Simulation summary

crystal  case  functional  r(C–Zr) for the newly formed bond, product [Å]
(100) face of β-ZrF4  ligand transfer F* + In(CH3)3 → CH3* + InF(CH3)2, which hands CH3 to a top Zr atom (originally bonded to 6 F), 1.54 nm² cell  r2SCAN+rVV10  2.17